LaPdIn2 in Cmcm, crystal structure from r2SCAN, cell edges a, c, b in order of increasing length / r²SCAN + spin-orbit coupling / ballistic conductance per unit area across the (001) plane 0.381 ×10¹⁵ S/m² / ballistic conductance per unit area across the (100) plane 0.398 ×10¹⁵ S/m² / ballistic conductance per unit area across the (010) plane 0.390 ×10¹⁵ S/m² / ballistic conductance per unit area across the (110) plane 0.411 ×10¹⁵ S/m² / ballistic conductance per unit area across the (101) plane 0.407 ×10¹⁵ S/m² / ballistic conductance per unit area across the (011) plane 0.418 ×10¹⁵ S/m²
Ni5Ga3 in Cmmm, with the a axis shorter than b / r2SCAN (remark: not checked against measurements) / ballistic conductance per unit area across the (001) plane 0.590 ×10¹⁵ S/m² / ballistic conductance per unit area across the (100) plane 0.645 ×10¹⁵ S/m² / ballistic conductance per unit area across the (010) plane 0.484 ×10¹⁵ S/m² / ballistic conductance per unit area across the (110) plane 0.570 ×10¹⁵ S/m² / ballistic conductance per unit area across the (101) plane 0.594 ×10¹⁵ S/m² / ballistic conductance per unit area across the (011) plane 0.580 ×10¹⁵ S/m²
La2PBr2 in P-3m1, r2SCAN-optimized geometry / r²SCAN + spin-orbit coupling (remark: without dispersion, so weakly bound layers or chains may lie too far apart) / ballistic conductance per unit area across the (0001) plane 0.0263 ×10¹⁵ S/m² / ballistic conductance per unit area across the (10-10) plane 0.275 ×10¹⁵ S/m² / ballistic conductance per unit area across the (11-20) plane 0.277 ×10¹⁵ S/m² / ballistic conductance per unit area across the (10-11) plane 0.259 ×10¹⁵ S/m²
face-centered cubic Ir, r2SCAN-optimized geometry / r2SCAN / ballistic conductance per unit area across the (001) plane 2.02 ×10¹⁵ S/m² / ballistic conductance per unit area across the (110) plane 2.01 ×10¹⁵ S/m² / ballistic conductance per unit area across the (111) plane 1.89 ×10¹⁵ S/m²